{"compound": "Y6Ni2Au", "space_group": "Immm", "method": "DFT-r2SCAN", "partial DOS of Y 4d states at EF per eV and Y atom": 1.04, "partial DOS of Ni 3d states at EF per eV and Ni atom": 0.33, "partial DOS of Au 5d states at EF per eV and Au atom": 0.12}
{"compound": "Zr4Os2C", "space_group": "No. 227", "method": "DFT-r2SCAN", "partial DOS of Zr 4d states at EF per eV and Zr atom": 0.48, "partial DOS of Os 5d states at EF per eV and Os atom": 0.57, "partial DOS of C 2p states at EF per eV and C atom": 0.076}